Relaxed structures from a DFT study of interstitial H in amorphous In-Y oxide (In:Y = 5:1)

They can include metastable forms and reference structures, such as a clean host or a free molecule. Learned potentials proposed many of the starting structures, and made any amorphous part.

A periodic cell (HIn50O90Y10, charge +1), relaxed in r2SCAN:
151
Lattice="12.6419 0 0 0 12.6419 0 0 0 12.6419" pbc="T T T"
In 7.556 0.009 0.021
In 11.228 4.835 0.059
O 5.425 0.215 0.169
In 12.111 8.228 0.253
O 2.337 2.53 0.446
In 4.502 2.139 0.52
O 12.573 1.133 0.565
O 3.57 5.291 0.615
In 2.825 7.414 0.567
O 7.612 7.385 0.565
In 9.712 10.677 0.715
In 10.517 1.494 0.843
O 1.419 8.95 0.787
O 10.97 6.639 1.01
O 10.031 3.593 1.183
Y 5.72 5.784 1.226
O 8.176 1.585 1.254
In 1.801 4.339 1.403
O 4.695 7.834 1.393
In 7.823 3.58 1.507
In 1.617 0.909 1.746
O 5.592 3.417 1.842
O 6.022 10.203 1.906
O 2.128 11.477 1.867
In 4.422 11.622 1.894
O 1.578 6.412 1.959
O 3.751 1.006 2.205
O 8.638 11.855 2.23
In 8.712 7.21 2.407
O 9.439 9.24 2.36
O 12.471 4.27 2.453
O 7.48 5.459 2.603
O 12.087 8.521 2.58
In 12.204 6.452 2.842
O 10.531 1.466 2.993
In 7.691 10.26 3.132
Y 1.09 9.867 3.164
In 10.541 3.644 3.288
O 11.86 11.263 3.309
In 8.321 1.028 3.391
O 2.667 4.032 3.44
O 4.794 6.198 3.434
In 5.014 8.627 3.366
O 0.986 1.678 3.623
O 8.484 3.178 3.604
O 10.192 6.063 3.576
Y 4.558 2.493 3.711
O 7.136 8.269 3.687
O 6.27 0.958 3.786
In 2.704 6.236 3.843
O 2.835 8.457 3.937
O 4.502 10.83 3.951
H 5.034 5.501 4.082
In 10.825 9.604 4.111
In 11.15 0.178 4.543
In 0.796 3.712 4.479
In 7.402 4.606 4.596
O 0.684 5.976 4.586
In 1.773 0.407 5.026
O 1.692 11.032 5.02
O 5.451 4.026 5.05
O 7.416 10.898 5.128
O 3.735 0.96 5.245
O 11.374 3.774 5.166
O 12.557 9.025 5.238
In 5.685 12.196 5.198
O 9.19 0.777 5.411
O 9.425 8.644 5.378
In 10.128 6.723 5.554
O 5.17 8.577 5.585
In 3.383 9.915 5.643
O 8.149 6.168 5.698
In 7.365 8.625 5.943
O 10.665 11.092 5.887
O 12.569 0.478 6.041
O 2.957 6.175 5.986
Y 0.995 7.423 6.332
O 1.034 3.641 6.712
O 7.668 3.632 6.651
In 8.795 11.467 6.699
In 4.717 6.943 6.777
Y 0.115 10.651 6.772
O 4.631 11.176 6.845
O 5.944 0.987 6.929
O 11.669 6.647 6.879
In 9.065 2.145 7.089
In 5.545 3.243 7.054
In 11.75 4.515 7.118
O 2.009 9.263 7.151
In 3.857 0.512 7.372
O 3.514 2.702 7.603
O 6.748 7.247 7.566
O 1.879 12.499 7.65
In 2.646 4.759 7.657
In 7.896 5.461 7.747
O 7.556 9.986 7.728
Y 0.309 1.542 7.948
O 10.992 2.557 7.868
O 4.819 5.186 7.912
O 8.608 0.371 8.135
O 9.891 5.365 8.116
O 1.605 6.619 8.408
O 4.324 8.132 8.519
O 12.082 9.188 8.519
In 5.359 10.077 8.55
In 6.642 0.723 8.996
O 5.91 2.723 9.065
O 12.23 4.832 9.204
Y 11.018 7.186 9.213
O 8.751 2.803 9.328
Y 2.22 8.685 9.328
O 12.207 12.477 9.314
O 4.241 0.56 9.483
In 5.868 7.072 9.544
O 3.534 10.544 9.642
In 10.436 3.876 9.724
O 1.585 1.828 9.839
In 3.702 2.54 9.751
O 7.267 5.461 9.767
O 9.741 11.144 9.768
O 6.348 11.49 9.844
In 1.844 12.179 9.758
O 2.699 4.436 9.852
In 8.157 9.886 9.99
Y 9.829 0.699 10.14
O 9.142 7.965 10.149
In 11.668 10.484 10.149
O 6.314 8.946 10.333
In 1.036 5.769 10.384
In 7.106 3.371 10.64
O 1.089 10.314 10.622
O 7.597 1.196 10.925
O 12.399 7.371 10.95
O 10.114 5.448 11.072
O 2.651 7.062 11.127
In 4.58 11.801 11.091
O 11.129 2.419 11.181
In 3.992 5.269 11.23
O 4.844 3.259 11.425
In 8.31 6.42 11.448
In 0.627 2.295 11.614
O 5.5 6.633 11.602
O 2.561 12.551 11.716
O 0.565 4.456 12.135
O 11.254 9.959 12.22
O 7.848 10.518 12.261
O 9.813 12.586 12.304
O 7.401 4.567 12.36
In 2.028 10.69 12.501
Y 6.072 9.013 12.608
O 4.152 10.329 12.607

A periodic cell (HIn50O90Y10, charge +1), relaxed in HSE06:
151
Lattice="12.6419 0 0 0 12.6419 0 0 0 12.6419" pbc="T T T"
In 7.529 0.013 0.092
In 11.263 4.836 0.097
O 5.405 0.22 0.168
In 12.149 8.244 0.205
In 4.493 2.147 0.525
O 2.33 2.515 0.478
O 12.574 1.163 0.614
O 3.572 5.286 0.602
In 2.831 7.407 0.566
O 7.613 7.372 0.56
In 9.691 10.654 0.707
O 1.434 8.949 0.767
In 10.527 1.448 0.926
O 11.094 6.649 0.984
O 10.061 3.553 1.171
Y 5.707 5.782 1.217
O 8.162 1.597 1.294
In 1.809 4.342 1.407
O 4.697 7.84 1.382
In 7.826 3.589 1.507
In 1.614 0.926 1.81
O 5.588 3.413 1.833
O 2.115 11.489 1.832
O 6.005 10.215 1.906
In 4.398 11.622 1.883
O 1.602 6.411 1.958
O 3.761 1.003 2.206
O 8.612 11.867 2.239
In 8.639 7.238 2.45
O 9.405 9.25 2.359
O 12.478 4.287 2.451
O 7.457 5.455 2.606
O 12.097 8.554 2.596
In 12.224 6.487 2.83
O 10.53 1.463 3.046
In 7.67 10.279 3.132
Y 1.078 9.902 3.178
In 10.561 3.649 3.281
O 11.835 11.268 3.338
In 8.314 1.045 3.417
O 2.662 4.054 3.442
O 4.776 6.208 3.423
In 4.987 8.645 3.366
O 10.188 6.113 3.519
O 8.509 3.198 3.596
O 1.04 1.684 3.688
Y 4.56 2.491 3.712
O 7.101 8.293 3.691
O 6.277 0.975 3.809
In 2.7 6.257 3.852
O 2.834 8.482 3.933
O 4.486 10.836 3.941
H 5.035 5.514 4.06
In 10.823 9.597 4.111
In 0.807 3.737 4.483
In 11.126 0.156 4.583
In 7.409 4.588 4.603
O 0.691 6.014 4.574
O 5.472 4.013 5.048
O 1.674 11.041 5.031
In 1.776 0.413 5.129
O 11.392 3.843 5.139
O 7.397 10.905 5.127
O 3.752 0.965 5.228
In 5.663 12.2 5.18
O 9.397 8.624 5.328
O 12.528 9.032 5.269
O 9.17 0.783 5.437
In 10.145 6.724 5.503
O 5.159 8.592 5.592
O 8.199 6.118 5.691
In 3.36 9.935 5.654
In 7.356 8.655 5.943
O 10.623 11.083 5.909
O 2.952 6.214 5.993
O 12.535 0.47 6.057
Y 0.97 7.437 6.343
O 7.677 3.633 6.685
O 1.042 3.662 6.703
In 8.763 11.495 6.698
In 4.717 6.967 6.783
Y 0.055 10.652 6.814
O 4.639 11.187 6.832
O 5.971 1.004 6.932
O 11.648 6.62 6.853
In 9.047 2.137 7.13
In 5.561 3.28 7.071
In 11.75 4.504 7.117
O 1.989 9.276 7.173
In 3.92 0.568 7.354
O 6.769 7.244 7.535
O 3.548 2.742 7.606
In 2.65 4.777 7.647
O 1.961 12.616 7.556
In 7.932 5.476 7.741
O 7.564 9.996 7.731
O 10.985 2.564 7.83
O 4.816 5.212 7.892
Y 0.281 1.502 7.965
O 8.583 0.368 8.162
O 9.901 5.343 8.159
O 1.614 6.626 8.408
O 4.37 8.152 8.529
O 11.982 9.133 8.495
In 5.378 10.104 8.537
In 6.613 0.737 9.011
O 5.924 2.737 9.075
O 12.386 12.22 9.057
O 12.231 4.834 9.196
Y 11.013 7.165 9.196
Y 2.271 8.653 9.326
O 8.759 2.789 9.379
O 4.272 0.582 9.472
In 5.915 7.093 9.539
O 3.539 10.561 9.601
In 3.663 2.535 9.745
In 10.469 3.843 9.734
In 1.881 12.098 9.662
O 1.561 1.792 9.834
O 2.696 4.44 9.838
O 7.286 5.478 9.759
O 9.759 11.159 9.843
O 6.337 11.498 9.839
In 8.185 9.878 9.994
In 11.682 10.432 10.121
Y 9.682 0.712 10.234
O 9.148 7.947 10.166
O 6.349 8.954 10.341
In 1.029 5.757 10.375
In 7.099 3.391 10.636
O 1.105 10.234 10.608
O 12.383 7.342 10.925
O 7.562 1.191 10.97
O 11.189 2.277 11.033
O 10.096 5.358 11.129
O 2.634 7.045 11.136
In 4.574 11.815 11.08
In 3.982 5.263 11.22
O 4.798 3.245 11.414
In 8.332 6.401 11.455
In 0.635 2.254 11.623
O 5.484 6.62 11.571
O 2.542 12.508 11.628
O 0.562 4.411 12.122
O 11.246 9.959 12.214
O 7.835 10.535 12.279
O 7.384 4.556 12.362
O 9.786 12.595 12.373
In 2.033 10.684 12.472
Y 6.075 9.024 12.613
O 4.159 10.34 12.583

A periodic cell (In50O90Y10), relaxed in r2SCAN:
150
Lattice="12.6419 0 0 0 12.6419 0 0 0 12.6419" pbc="T T T"
Y 6.169 9.164 0.026
O 4.144 10.384 0.03
O 5.297 0.362 0.062
In 7.393 12.558 0.146
In 11.217 4.816 0.277
In 12.075 8.204 0.3
O 2.274 2.523 0.475
O 7.622 7.449 0.484
In 4.433 2.222 0.553
O 3.56 5.3 0.642
In 2.848 7.424 0.623
O 12.5 1.19 0.697
O 1.406 8.922 0.837
In 9.799 10.73 0.849
In 10.455 1.413 1.145
O 10.788 6.687 1.065
O 9.932 3.509 1.246
Y 5.727 5.86 1.193
O 8.068 1.45 1.429
In 1.751 4.364 1.392
O 4.736 7.989 1.392
In 7.736 3.497 1.522
O 6.407 10.939 1.588
In 1.582 0.891 1.823
O 5.557 3.432 1.903
O 2.094 11.464 1.898
In 4.418 11.648 1.905
O 1.622 6.406 2.032
O 3.711 0.998 2.204
In 8.825 7.235 2.293
O 12.347 4.349 2.353
O 7.56 5.535 2.435
O 9.441 9.262 2.386
O 12.068 8.473 2.61
O 9.077 11.88 2.767
In 12.248 6.45 2.972
O 10.482 1.619 3.223
Y 1.08 9.833 3.219
In 7.682 10.382 3.164
In 10.316 3.799 3.402
O 2.63 3.927 3.399
O 11.897 11.207 3.366
O 4.977 6.191 3.468
In 4.978 8.377 3.502
O 7.103 8.403 3.546
In 8.245 1.115 3.587
O 0.991 1.641 3.707
O 8.236 3.306 3.683
O 10.195 6.065 3.669
O 6.2 0.857 3.824
Y 4.505 2.418 3.762
O 4.625 10.632 3.832
In 2.905 6.033 3.904
O 2.791 8.339 4.11
In 10.788 9.55 4.179
In 6.861 4.917 4.331
In 11.017 0.074 4.55
In 0.753 3.646 4.475
O 0.817 5.855 4.599
O 1.736 10.998 5.033
In 1.714 0.372 5.164
O 3.729 0.845 5.239
O 5.314 3.845 5.167
O 11.376 3.805 5.156
O 12.568 9.026 5.245
O 7.384 10.834 5.228
In 5.648 12.099 5.223
O 9.399 8.541 5.437
O 9.121 0.772 5.558
O 7.824 6.215 5.613
In 9.927 6.565 5.71
O 5.197 8.531 5.679
In 3.377 9.856 5.673
O 10.589 11.022 5.924
In 7.36 8.624 5.965
O 12.45 0.409 6.06
O 3.028 6.105 6.06
Y 1.06 7.409 6.267
O 1.026 3.575 6.743
O 7.624 3.609 6.766
O 11.744 6.649 6.758
Y 0.07 10.639 6.834
In 8.751 11.498 6.779
In 4.76 6.905 6.883
O 4.62 11.115 6.86
O 5.965 0.904 6.995
In 5.577 3.182 7.124
In 11.781 4.546 7.085
In 9.018 2.168 7.201
O 1.989 9.258 7.202
In 3.89 0.512 7.372
O 1.911 12.575 7.525
O 3.535 2.7 7.638
In 2.649 4.72 7.68
In 7.754 5.445 7.731
O 6.772 7.316 7.69
O 9.789 5.568 7.79
O 7.561 10.01 7.839
O 10.972 2.648 7.858
Y 0.222 1.48 7.965
O 4.885 5.167 8.034
O 8.599 0.374 8.26
O 1.592 6.598 8.418
O 12.022 9.137 8.515
O 4.346 8.126 8.607
In 5.389 10.067 8.608
In 6.622 0.686 9.083
Y 11.036 7.204 9.096
O 12.383 12.172 9.059
O 5.891 2.652 9.151
O 12.08 4.995 9.169
Y 2.237 8.628 9.349
O 8.754 2.828 9.429
O 4.141 0.535 9.492
In 5.909 7.084 9.648
O 3.521 10.538 9.643
In 1.856 12.092 9.675
O 1.523 1.78 9.822
In 3.626 2.515 9.781
In 10.504 3.797 9.783
O 7.315 5.465 9.82
O 2.599 4.412 9.866
O 9.802 11.147 9.857
O 6.292 11.489 9.948
In 8.235 9.842 10.044
O 9.206 7.924 10.161
In 11.7 10.401 10.187
Y 9.676 0.675 10.336
In 0.954 5.766 10.413
O 6.36 8.959 10.435
O 1.113 10.201 10.642
In 7.078 3.393 10.677
O 11.252 2.188 10.933
O 12.305 7.356 10.987
O 7.579 1.175 11.053
In 4.484 11.836 11.121
O 10.096 5.244 11.217
In 3.911 5.273 11.227
O 2.572 7.042 11.178
O 4.752 3.293 11.426
In 8.396 6.39 11.475
O 5.415 6.612 11.626
In 0.619 2.196 11.653
O 2.403 12.523 11.691
O 0.487 4.414 12.126
O 8.027 10.5 12.234
O 11.341 10.016 12.318
O 7.335 4.543 12.403
In 1.972 10.671 12.537
O 9.779 12.613 12.499

A periodic cell (HIn50O90Y10, charge -1), relaxed in r2SCAN:
151
Lattice="12.6419 0 0 0 12.6419 0 0 0 12.6419" pbc="T T T"
O 5.241 0.415 0.044
In 12.207 8.143 0.03
O 4.224 10.404 0.041
Y 6.212 9.128 0.144
In 7.348 0 0.209
In 9.748 10.54 0.22
In 11.264 4.738 0.328
O 7.685 7.404 0.402
O 2.255 2.481 0.462
In 2.846 7.353 0.506
In 4.412 2.274 0.567
O 3.565 5.222 0.603
O 12.485 1.183 0.721
O 1.446 8.895 0.716
O 11.092 6.691 0.981
Y 5.738 5.852 1.155
In 10.457 1.377 1.25
O 9.93 3.51 1.316
O 4.643 7.932 1.309
In 1.745 4.342 1.363
O 8.104 1.455 1.547
In 7.756 3.521 1.559
O 6.511 11.209 1.616
O 2.115 11.47 1.803
In 1.563 0.891 1.857
O 5.574 3.448 1.925
In 4.446 11.725 1.856
O 1.647 6.416 1.969
O 9.431 9.464 1.97
O 3.703 1.042 2.226
O 12.375 4.352 2.349
O 7.572 5.595 2.426
In 8.697 7.427 2.389
O 12.091 8.637 2.542
O 6.871 8.63 2.667
In 12.28 6.558 2.84
Y 1.143 9.896 3.109
In 7.752 10.457 3.151
O 10.476 1.714 3.3
O 9.233 11.908 3.326
O 2.636 3.94 3.366
O 4.958 6.226 3.432
In 4.941 8.413 3.429
In 10.299 3.916 3.455
O 12.108 11.394 3.456
O 10.248 6.205 3.647
In 8.235 1.197 3.705
O 1.022 1.631 3.744
O 8.22 3.392 3.736
In 10.7 9.894 3.739
Y 4.508 2.44 3.8
In 2.89 6.047 3.832
O 4.558 10.651 3.76
O 6.192 0.896 3.853
O 2.755 8.359 4.116
In 0.749 3.666 4.434
In 6.863 5.004 4.351
O 0.796 5.923 4.51
O 9.047 8.631 4.471
In 10.963 0.171 4.623
O 1.669 10.909 5.046
In 1.68 0.315 5.201
O 3.715 0.796 5.178
O 11.405 3.806 5.153
O 5.355 3.875 5.205
O 7.304 10.781 5.245
In 5.598 12.069 5.164
H 7.522 6.357 5.275
O 12.138 8.817 5.275
In 10.507 7.363 5.457
O 5.336 8.528 5.561
O 9.063 0.921 5.673
In 3.367 9.834 5.673
O 10.458 11.007 5.891
O 3.032 6.068 5.989
O 12.423 0.365 6.109
Y 1.091 7.352 6.244
In 7.556 8.691 6.204
O 1.077 3.534 6.626
Y 12.54 10.621 6.718
In 8.652 11.659 6.703
O 7.738 3.919 6.826
In 4.762 6.898 6.751
O 4.589 11.109 6.831
O 11.831 6.528 6.859
O 6.05 0.896 6.959
In 11.762 4.453 7.11
O 9.233 7.568 7.078
In 5.667 3.441 7.212
O 1.913 9.219 7.153
In 3.972 0.62 7.3
In 8.937 2.264 7.322
O 1.993 0.074 7.475
O 6.706 7.17 7.546
O 3.638 2.754 7.623
In 2.624 4.688 7.658
O 10.936 2.513 7.802
In 8.213 5.731 7.777
O 7.55 10.081 7.856
Y 0.251 1.573 7.98
O 4.772 5.269 8.117
O 8.589 0.362 8.325
O 1.61 6.546 8.349
O 10.115 5.251 8.359
O 11.871 9.243 8.356
O 4.34 8.14 8.47
In 5.345 10.061 8.589
Y 10.863 7.38 8.909
O 12.447 12.145 8.95
In 6.594 0.685 9.075
O 5.965 2.69 9.123
O 12.533 4.231 9.141
Y 2.261 8.565 9.297
O 4.248 0.534 9.44
O 8.796 2.774 9.504
In 5.859 7 9.564
O 3.529 10.522 9.623
In 1.907 12.058 9.567
O 1.574 1.691 9.842
In 3.631 2.477 9.771
In 10.594 3.764 9.818
O 2.621 4.349 9.842
O 7.402 5.506 9.77
O 6.3 11.46 9.905
In 8.127 9.861 9.985
In 11.751 10.456 10.049
O 9.788 11.126 10.118
O 9.191 7.994 10.213
In 0.9 5.652 10.281
Y 9.617 0.696 10.389
O 6.288 8.881 10.391
O 1.151 10.138 10.527
In 7.116 3.414 10.671
O 12.308 7.318 10.699
O 11.233 2.103 11.002
O 7.526 1.183 11.091
O 2.523 6.97 11.093
In 4.528 11.828 11.101
In 3.9 5.214 11.181
O 10.136 5.16 11.298
O 4.772 3.248 11.399
In 8.454 6.36 11.443
In 0.613 2.174 11.635
O 5.404 6.529 11.564
O 2.447 12.463 11.596
O 0.514 4.384 12.112
O 11.547 10.001 12.141
O 7.842 10.526 12.086
O 7.337 4.515 12.412
In 2.027 10.64 12.439
O 9.684 12.603 12.599

A periodic cell (HIn50O90Y10, charge -1), relaxed in HSE06:
151
Lattice="12.6419 0 0 0 12.6419 0 0 0 12.6419" pbc="T T T"
O 5.249 0.419 0.037
O 4.236 10.42 0.057
In 7.356 0.018 0.222
Y 6.24 9.157 0.18
In 11.3 4.739 0.349
In 9.758 10.539 0.273
O 7.705 7.411 0.402
O 2.254 2.477 0.483
In 2.86 7.344 0.507
In 4.412 2.27 0.559
O 3.568 5.213 0.585
O 12.48 1.21 0.742
O 1.433 8.873 0.672
O 11.303 6.714 0.908
Y 5.73 5.842 1.123
In 10.456 1.379 1.285
O 9.95 3.522 1.332
O 4.66 7.925 1.286
In 1.762 4.345 1.367
O 8.111 1.473 1.552
In 7.762 3.531 1.555
O 6.526 11.231 1.616
O 2.081 11.479 1.778
In 1.562 0.902 1.869
O 5.572 3.431 1.914
In 4.458 11.729 1.853
O 1.705 6.414 1.986
O 9.43 9.479 2.015
O 3.709 1.025 2.214
O 12.405 4.369 2.338
O 7.543 5.614 2.419
In 8.638 7.458 2.437
O 6.855 8.678 2.66
O 12.113 8.654 2.673
In 12.326 6.59 2.806
Y 1.135 9.935 3.113
In 7.748 10.492 3.169
O 10.477 1.721 3.324
O 9.2 11.948 3.345
O 2.638 3.948 3.374
O 4.95 6.234 3.413
In 4.936 8.414 3.427
In 10.303 3.926 3.454
O 12.073 11.389 3.501
O 10.256 6.223 3.587
In 8.221 1.225 3.72
O 8.224 3.415 3.718
O 4.567 10.66 3.744
O 1.059 1.637 3.76
Y 4.501 2.409 3.797
In 2.897 6.05 3.836
In 10.702 9.866 3.788
O 6.19 0.889 3.877
O 2.776 8.395 4.1
In 6.818 5.004 4.317
In 0.758 3.683 4.431
O 0.806 5.948 4.497
O 9.025 8.606 4.484
In 10.93 0.167 4.648
O 11.421 3.86 5.132
O 1.656 10.915 5.053
In 1.663 0.318 5.23
O 3.702 0.782 5.185
O 5.375 3.823 5.191
In 5.583 12.056 5.172
H 7.476 6.309 5.299
O 7.294 10.782 5.257
In 10.502 7.316 5.428
O 12.084 8.806 5.364
O 5.357 8.509 5.554
O 9.042 0.936 5.688
In 3.342 9.829 5.67
O 10.417 11.021 5.904
O 3.047 6.102 5.978
O 12.408 0.359 6.123
Y 1.077 7.337 6.249
In 7.553 8.69 6.22
O 1.085 3.556 6.615
Y 12.494 10.603 6.706
In 8.617 11.679 6.714
O 11.821 6.502 6.849
In 4.769 6.922 6.772
O 4.565 11.078 6.824
O 7.741 3.901 6.87
O 6.042 0.825 6.973
O 9.219 7.521 7.035
In 11.761 4.437 7.115
In 5.669 3.454 7.212
O 1.905 9.197 7.153
In 3.975 0.621 7.3
In 8.942 2.262 7.349
O 1.998 0.111 7.49
O 3.657 2.748 7.622
In 2.65 4.689 7.619
O 6.715 7.17 7.575
O 10.938 2.517 7.777
In 8.206 5.715 7.792
O 7.543 10.077 7.866
Y 0.238 1.562 8.009
O 4.776 5.258 8.059
O 8.574 0.376 8.336
O 1.634 6.534 8.326
O 10.113 5.252 8.378
O 11.813 9.284 8.351
O 4.362 8.144 8.498
In 5.338 10.076 8.596
Y 10.825 7.406 8.84
O 12.475 12.149 8.966
In 6.584 0.684 9.083
O 5.992 2.686 9.114
O 12.527 4.191 9.133
Y 2.268 8.552 9.288
O 4.249 0.539 9.439
O 8.817 2.776 9.532
In 5.896 7.035 9.588
O 3.518 10.519 9.625
In 1.911 12.045 9.563
In 3.607 2.467 9.759
In 10.598 3.777 9.839
O 2.639 4.357 9.8
O 7.409 5.515 9.787
O 1.568 1.69 9.867
O 6.281 11.464 9.907
In 8.136 9.867 10.003
In 11.736 10.485 10.035
O 9.778 11.152 10.09
In 0.91 5.618 10.226
O 9.18 7.985 10.192
Y 9.599 0.7 10.411
O 6.306 8.898 10.426
O 1.134 10.1 10.536
O 12.313 7.278 10.554
In 7.124 3.417 10.662
O 11.245 2.079 10.963
O 7.526 1.182 11.101
O 2.49 6.955 11.106
In 4.526 11.836 11.103
In 3.881 5.199 11.171
O 4.732 3.23 11.382
O 10.124 5.133 11.351
In 8.473 6.366 11.444
O 5.386 6.496 11.536
In 0.599 2.179 11.647
O 2.454 12.428 11.574
O 0.524 4.368 12.096
O 11.486 9.947 12.092
O 7.873 10.534 12.101
O 7.323 4.497 12.41
In 2.048 10.625 12.434
In 12.287 8.119 12.461
O 9.7 12.599 12.634

A periodic cell (In50O90Y10), relaxed in r2SCAN:
150
Lattice="12.6419 0 0 0 12.6419 0 0 0 12.6419" pbc="T T T"
O 5.245 0.414 0.085
In 12.201 8.11 0.073
O 4.233 10.376 0.069
Y 6.216 9.117 0.161
In 7.351 12.607 0.217
In 9.763 10.518 0.267
In 11.265 4.718 0.36
O 7.677 7.364 0.427
O 2.273 2.459 0.497
In 2.845 7.327 0.535
In 4.442 2.288 0.647
O 3.594 5.197 0.641
O 12.489 1.165 0.754
O 1.444 8.867 0.754
O 11.053 6.669 1.019
Y 5.777 5.868 1.101
In 10.465 1.332 1.293
O 9.939 3.474 1.346
O 4.652 7.894 1.334
In 1.747 4.316 1.386
In 7.798 3.47 1.527
O 8.09 1.413 1.567
O 6.515 11.184 1.627
O 2.126 11.446 1.833
In 1.566 0.859 1.875
In 4.455 11.702 1.879
O 1.639 6.385 1.986
O 9.44 9.447 2.021
O 5.623 3.492 2.085
O 3.713 1.023 2.245
O 12.371 4.326 2.377
In 8.718 7.418 2.419
O 7.572 5.613 2.491
O 12.087 8.601 2.577
O 6.87 8.614 2.674
In 12.268 6.523 2.869
Y 1.141 9.868 3.129
In 7.746 10.438 3.17
O 10.472 1.692 3.335
O 9.213 11.899 3.345
O 2.633 3.935 3.392
In 4.939 8.417 3.442
In 10.284 3.889 3.494
O 4.977 6.197 3.5
O 12.097 11.366 3.488
In 8.194 1.163 3.726
O 8.194 3.351 3.726
O 10.239 6.162 3.688
O 1.12 1.619 3.784
In 10.703 9.85 3.793
O 4.561 10.637 3.779
O 6.146 0.888 3.911
Y 4.341 2.323 3.909
In 2.867 6.039 3.85
In 6.54 4.711 4.04
O 2.762 8.32 4.114
In 0.74 3.646 4.461
O 0.78 5.902 4.537
O 9.015 8.548 4.507
In 10.931 0.135 4.652
O 1.655 10.849 5.08
In 1.638 0.251 5.249
O 3.68 0.699 5.24
O 11.398 3.773 5.185
In 5.601 12.031 5.214
O 5.235 3.815 5.281
O 12.122 8.78 5.311
O 7.31 10.749 5.271
In 10.518 7.316 5.497
O 5.298 8.528 5.567
O 9.042 0.891 5.693
In 3.371 9.804 5.708
O 10.437 10.955 5.904
O 3.006 6.011 6.01
O 12.391 0.323 6.145
In 7.565 8.686 6.231
Y 1.088 7.316 6.284
O 1.079 3.493 6.65
In 4.725 6.863 6.725
In 8.646 11.636 6.737
O 7.727 3.897 6.814
Y 12.526 10.579 6.755
O 11.84 6.486 6.899
O 4.59 11.079 6.875
O 6.041 0.866 7.005
In 11.774 4.409 7.143
O 9.241 7.525 7.115
O 1.921 9.177 7.185
In 8.932 2.238 7.337
In 5.671 3.441 7.278
O 6.723 6.994 7.298
In 3.964 0.584 7.356
O 1.981 0.034 7.514
O 3.646 2.727 7.673
In 2.612 4.644 7.703
O 10.93 2.478 7.83
In 8.255 5.67 7.806
O 7.55 10.044 7.887
Y 0.243 1.533 8.027
O 4.765 5.269 8.177
O 8.587 0.338 8.352
O 10.145 5.214 8.402
O 1.62 6.513 8.387
O 11.877 9.21 8.389
O 4.385 8.111 8.453
In 5.358 10.046 8.631
Y 10.887 7.345 8.941
O 12.438 12.114 8.994
In 6.595 0.659 9.114
O 5.96 2.67 9.175
O 12.551 4.185 9.173
Y 2.292 8.535 9.323
O 4.262 0.508 9.485
O 8.793 2.761 9.513
In 5.849 6.937 9.524
In 1.899 12.018 9.604
O 3.542 10.488 9.663
In 3.639 2.444 9.83
O 7.415 5.507 9.774
O 1.584 1.653 9.877
In 10.607 3.724 9.852
O 2.623 4.308 9.89
In 8.145 9.832 10.014
O 6.311 11.433 9.964
In 11.755 10.419 10.086
O 9.796 11.099 10.138
O 9.225 7.978 10.244
In 0.904 5.619 10.316
Y 9.632 0.663 10.406
O 6.319 8.815 10.364
O 1.159 10.092 10.551
In 7.133 3.388 10.698
O 12.296 7.263 10.753
O 11.247 2.06 11.017
O 7.543 1.169 11.119
O 2.531 6.943 11.123
In 4.524 11.817 11.144
In 3.903 5.188 11.211
O 10.105 5.097 11.342
In 8.473 6.366 11.448
O 4.793 3.226 11.465
O 5.417 6.503 11.551
O 2.44 12.426 11.631
In 0.622 2.147 11.664
O 0.512 4.354 12.146
O 7.863 10.478 12.117
O 11.556 9.973 12.179
O 7.319 4.501 12.438
In 2.028 10.603 12.468
O 9.689 12.576 12.626
